First-principles data

Crystal, Space group, Case, Method, Result
TaW₃Se₅Te₃, P3m1, "Cl_Se defect (site 1 of 5), on 1 of 15 sublattice sites", rev-vdW-DF2, DOS near EF (about ±0.4 eV) 0.364 states/eV per atom
Ta₂RhC, R-3m, -, r2SCAN, DOS near EF (about ±0.4 eV) 0.503 states/eV per atom
TiCo, Pm-3m, "Al_Co defect, on 1 of 16 sublattice sites", PBEsol, DOS near EF (about ±0.4 eV) 1.120 states/eV per atom; spin polarization near the Fermi level 10.80 %; M_tot per cell 11.44 Bohr magnetons; largest atomic spin magnetic moment 0.893 Bohr magnetons
Ag₅Pb₂O₆, P-31m, "Heᵢ⁰ defect, supercell of 39 atoms", HSE06, DOS near EF (about ±0.4 eV) 0.077 states/eV per atom
Sr2Ag3Zn4Sn, P-4m2, "neutral Ag vacancy (4-fold site), 30-atom cell", HSE06, DOS near EF (about ±0.4 eV) 0.377 states/eV per atom
Ba₅SnGe₂, Fmmm, "Si_Ge defect, on 1 of 8 sublattice sites", r2SCAN, DOS near EF (about ±0.4 eV) 0.418 states/eV per atom
211 MAX phase Ti₂AlC, -, "Ge_C defect, on 1 of 8 sublattice sites", r2SCAN, DOS near EF (about ±0.4 eV) 0.404 states/eV per atom
Sr₂Pd₃AlSi₄, P-4m2, "Alᵢ⁰ defect, supercell of 30 atoms", HSE06, DOS near EF (about ±0.4 eV) 0.273 states/eV per atom